1. Pb4SeS2Te [#65]: LDA formation energy from the elements -0.48 eV atom⁻¹
2. RaRbF6 [#200]: mBEEF (remark: doubtful: it includes the strain energy of another functional's geometry) formation energy from the elements -2.11 eV atom⁻¹
3. Al3NiY3Ge2 [#189]: GAM formation energy from the elements -0.53 eV atom⁻¹
4. Al3Co2Mg [#123]: r²SCAN formation energy from the elements -0.31 eV atom⁻¹